First-principles data

Within hybrid DFT (HSE06), HgBeSe₂ in No. 122 (window: 50 300) is found to have a ν of the strongest IR band within 50–300 cm⁻¹ at the HSE06 level of 102 cm^-1, an IIR (strongest line within 50–300 cm⁻¹, HSE06) of 119 km/mol per formula unit, a volume-normalized sum of IR mode intensities from 50 to 300 cm⁻¹ calculated with HSE06 of 2.71 km/mol per Å³, a strength of the dominant infrared absorption band in the 50–300 cm⁻¹ window normalised to the summed band strength of the whole spectrum, from the HSE06 hybrid functional of 8 % and an ω_max(Γ) in HSE06 without LO-TO splitting of 492 cm^-1.